r2SCAN gives ZrSi3 (Cmcm) an average volume per atom of 16.6 A^3/atom.